layered perovskite Sr2MoO4 (space group I4/mmm), +1.5% biaxial strain in the (001) plane by DFT (PBEsol) → DOS within ~0.2 eV of EF 0.440 states/eV per atom, strain energy 5.979 meV atom⁻¹, avg. in-plane stress (+ = tension) 4.310 GPa